AgSc₅Te₈ in No. 216 by r2SCAN+rVV10 -> √⟨u²⟩ per Cartesian component for Ag at 0 K 0.048 Å, √⟨u²⟩ per Cartesian component for Sc at 0 K 0.051 Å, √⟨u²⟩ per Cartesian component for Te at 0 K 0.042 Å
CrIrO₆Y in No. 163 by r2SCAN+U -> √⟨u²⟩ per Cartesian component for Y at 0 K 0.038 Å, √⟨u²⟩ per Cartesian component for Cr at 0 K 0.038 Å, √⟨u²⟩ per Cartesian component for Ir at 0 K 0.027 Å, √⟨u²⟩ per Cartesian component for O at 0 K 0.055 Å
La3AlO in Pm-3m by r2SCAN+rVV10 -> √⟨u²⟩ per Cartesian component for La at 0 K 0.038 Å, √⟨u²⟩ per Cartesian component for Al at 0 K 0.061 Å, √⟨u²⟩ per Cartesian component for O at 0 K 0.058 Å
Cs2Sn3Sb2S10 in P21/c by r2SCAN+rVV10 -> √⟨u²⟩ per Cartesian component for Cs at 0 K 0.051 Å, √⟨u²⟩ per Cartesian component for Sn at 0 K 0.042 Å, √⟨u²⟩ per Cartesian component for Sb at 0 K 0.044 Å, √⟨u²⟩ per Cartesian component for S at 0 K 0.058 Å
Ca₂S₄Sn in No. 62 by r2SCAN+rVV10 -> √⟨u²⟩ per Cartesian component for Ca at 0 K 0.055 Å, √⟨u²⟩ per Cartesian component for Sn at 0 K 0.040 Å, √⟨u²⟩ per Cartesian component for S at 0 K 0.056 Å
GeIrV in No. 216 by r2SCAN meta-GGA -> √⟨u²⟩ per Cartesian component for V at 0 K 0.037 Å, √⟨u²⟩ per Cartesian component for Ir at 0 K 0.027 Å, √⟨u²⟩ per Cartesian component for Ge at 0 K 0.036 Å
K₂S₃ in No. 36 by r2SCAN+rVV10 -> √⟨u²⟩ per Cartesian component for K at 0 K 0.065 Å, √⟨u²⟩ per Cartesian component for S at 0 K 0.062 Å
GeNaS₇Sm₃ in No. 173 by r2SCAN meta-GGA -> √⟨u²⟩ per Cartesian component for Na at 0 K 0.059 Å, √⟨u²⟩ per Cartesian component for Sm at 0 K 0.036 Å, √⟨u²⟩ per Cartesian component for Ge at 0 K 0.040 Å, √⟨u²⟩ per Cartesian component for S at 0 K 0.051 Å
caoxite (CaC₂O₄·3H₂O) by r2SCAN+rVV10 -> √⟨u²⟩ per Cartesian component for Ca at 0 K 0.051 Å, √⟨u²⟩ per Cartesian component for H at 0 K 0.142 Å, √⟨u²⟩ per Cartesian component for C at 0 K 0.058 Å, √⟨u²⟩ per Cartesian component for O at 0 K 0.073 Å
Fe2TiSi in Fm-3m by r2SCAN meta-GGA -> √⟨u²⟩ per Cartesian component for Fe at 0 K 0.034 Å, √⟨u²⟩ per Cartesian component for Ti at 0 K 0.036 Å, √⟨u²⟩ per Cartesian component for Si at 0 K 0.043 Å
As₂O₆Tl in No. 162 by r2SCAN meta-GGA -> √⟨u²⟩ per Cartesian component for Tl at 0 K 0.038 Å, √⟨u²⟩ per Cartesian component for As at 0 K 0.033 Å, √⟨u²⟩ per Cartesian component for O at 0 K 0.053 Å
CdHgMg₂Se₄ in No. 121 by r2SCAN+rVV10 -> √⟨u²⟩ per Cartesian component for Mg at 0 K 0.062 Å, √⟨u²⟩ per Cartesian component for Hg at 0 K 0.046 Å, √⟨u²⟩ per Cartesian component for Cd at 0 K 0.048 Å, √⟨u²⟩ per Cartesian component for Se at 0 K 0.047 Å
NaNd₂O₆Os in No. 14 by r2SCAN meta-GGA -> √⟨u²⟩ per Cartesian component for Na at 0 K 0.055 Å, √⟨u²⟩ per Cartesian component for Nd at 0 K 0.033 Å, √⟨u²⟩ per Cartesian component for Os at 0 K 0.026 Å, √⟨u²⟩ per Cartesian component for O at 0 K 0.057 Å
Ba₂IP₇ in No. 11 by r2SCAN+rVV10 -> √⟨u²⟩ per Cartesian component for Ba at 0 K 0.043 Å, √⟨u²⟩ per Cartesian component for P at 0 K 0.055 Å, √⟨u²⟩ per Cartesian component for I at 0 K 0.044 Å
Cl₇Ga₂K in No. 33 by r2SCAN+rVV10 -> √⟨u²⟩ per Cartesian component for K at 0 K 0.079 Å, √⟨u²⟩ per Cartesian component for Ga at 0 K 0.052 Å, √⟨u²⟩ per Cartesian component for Cl at 0 K 0.070 Å
Be₂H₂PRb in No. 63 by r2SCAN meta-GGA -> √⟨u²⟩ per Cartesian component for Rb at 0 K 0.055 Å, √⟨u²⟩ per Cartesian component for Be at 0 K 0.071 Å, √⟨u²⟩ per Cartesian component for P at 0 K 0.055 Å, √⟨u²⟩ per Cartesian component for H at 0 K 0.137 Å
Th3P4-type As₄Th₃ by r2SCAN+rVV10 -> √⟨u²⟩ per Cartesian component for Th at 0 K 0.029 Å, √⟨u²⟩ per Cartesian component for As at 0 K 0.040 Å
BiSbTe₃ in No. 160 by r2SCAN+rVV10 -> √⟨u²⟩ per Cartesian component for Bi at 0 K 0.039 Å, √⟨u²⟩ per Cartesian component for Sb at 0 K 0.045 Å, √⟨u²⟩ per Cartesian component for Te at 0 K 0.042 Å
Eu2BN2Br in R-3m by r2SCAN meta-GGA -> √⟨u²⟩ per Cartesian component for Eu at 0 K 0.039 Å, √⟨u²⟩ per Cartesian component for B at 0 K 0.062 Å, √⟨u²⟩ per Cartesian component for N at 0 K 0.063 Å, √⟨u²⟩ per Cartesian component for Br at 0 K 0.049 Å
A15 PtV₃ in No. 223 by r2SCAN meta-GGA -> √⟨u²⟩ per Cartesian component for V at 0 K 0.040 Å, √⟨u²⟩ per Cartesian component for Pt at 0 K 0.028 Å
Ba3SeO6 in R-3 by r2SCAN meta-GGA -> √⟨u²⟩ per Cartesian component for Ba at 0 K 0.039 Å, √⟨u²⟩ per Cartesian component for Se at 0 K 0.033 Å, √⟨u²⟩ per Cartesian component for O at 0 K 0.067 Å
Ba2MoO3F4 in Cc by r2SCAN meta-GGA -> √⟨u²⟩ per Cartesian component for Ba at 0 K 0.039 Å, √⟨u²⟩ per Cartesian component for Mo at 0 K 0.034 Å, √⟨u²⟩ per Cartesian component for O at 0 K 0.063 Å, √⟨u²⟩ per Cartesian component for F at 0 K 0.069 Å
K₂MgO₆Se₂ in No. 166 by r2SCAN meta-GGA -> √⟨u²⟩ per Cartesian component for K at 0 K 0.063 Å, √⟨u²⟩ per Cartesian component for Mg at 0 K 0.053 Å, √⟨u²⟩ per Cartesian component for Se at 0 K 0.039 Å, √⟨u²⟩ per Cartesian component for O at 0 K 0.064 Å
BaMgSb₂Sr in No. 36 by r2SCAN+rVV10 -> √⟨u²⟩ per Cartesian component for Ba at 0 K 0.044 Å, √⟨u²⟩ per Cartesian component for Sr at 0 K 0.045 Å, √⟨u²⟩ per Cartesian component for Mg at 0 K 0.062 Å, √⟨u²⟩ per Cartesian component for Sb at 0 K 0.041 Å